Computed values

Crystal  Symmetry  System  Theory  Result
orthorhombic Na2Pd3O4  Immm, #71  (100)-oriented surface, atoms: as cut  r²SCAN+rVV10  semilocal ionisation energy 4.64 eV; semilocal electron affinity 4.03 eV
tetragonal MnPt5Ge  P4/mmm, #123  -  r²SCAN  volume 16 Å³ per atom
Ni18MnO20  I4/mmm  -  r²SCAN+U  bulk modulus 201 GPa
1T-TiTe2  -  -  r²SCAN+D4  shear modulus 19 GPa; Young's modulus 46 GPa